[PBEsol+D3] trigonal ordered In0.5Ga0.5P (11-20) surface in P3m1, trigonal, 6.0 Å slab (remark: doubtful: it includes the strain energy of another functional's geometry): γ_surf = 0.85 J/m2
[LDA] TiSiC2 in R3m, (11-20) surface, 7.9 Å film: VBM depth below vacuum = 4.24 eV
[TPSS] triclinic HfSi2GeO8 in P-1, triclinic (remark: doubtful: it includes the strain energy of another functional's geometry): mixing energy relative to Hf3GeO8 and Si3GeO8 in the C2/m structure = 77.22 meV per atom
[PBEsol] tetragonal ordered Ga0.75Al0.25P in P-4m2, tetragonal, silicon substituting for phosphorus (SiP) (next to 4 Ga), substitution level 1/16 (remark: doubtful): M_tot per cell = 0.252 μ_B, largest atomic spin magnetic moment = 0.037 μ_B